monoclinic ZrO₂, N on the O site paired with N on the O site / HSE / net magnetic moment of the defect with charge +4 0 μ_B / net magnetic moment of the defect with charge +3 1 μ_B / net magnetic moment of the defect with charge +1 1 μ_B / net magnetic moment of the defect with charge -2 0 μ_B
cuprite Cu₂O, missing O atom paired with the H interstitial / HSE (remark: the atom fills the vacancy) / net magnetic moment of the defect with charge +1 0 μ_B
HfZrO₄ (Pc), Sr on the Hf site paired with a missing O atom, compositionally ordered alloy / HSE / net magnetic moment of the defect with charge 0 0 μ_B / net magnetic moment of the defect with charge -1 1 μ_B / net magnetic moment of the defect with charge -2 0 μ_B / net magnetic moment of the defect with charge -4 0 μ_B
2H-WS₂, N on the S site paired with a missing W atom / HSE / net magnetic moment of the defect with charge 0 1 μ_B / net magnetic moment of the defect with charge -2 1 μ_B
InGaZnO4 (P2/m), W on In's site, an ordered alloy / HSE / net magnetic moment of the defect with charge +2 1 μ_B / net magnetic moment of the defect with charge +1 2 μ_B
α-Al₂O₃ (R-3c), H interstitial paired with the O self-interstitial / HSE (remark: the host may rearrange around H_i–O_i(+3)) / net magnetic moment of the defect with charge +3 0 μ_B
rhombohedral LaAlO₃, Hf on the Al site paired with a missing La atom / HSE (remark: the host may rearrange around Hf_Al–v_La(+2); a lower state of Hf_Al–v_La(+2) may be missing) / net magnetic moment of the defect with charge +2 2 μ_B
hexagonal La2O3 (P-3m1), N on O's site next to a vacancy of O / HSE (remark: a level of N_O–v_O may be missing; another spin is within 0.1 eV) / net magnetic moment of the defect with charge -3 2 μ_B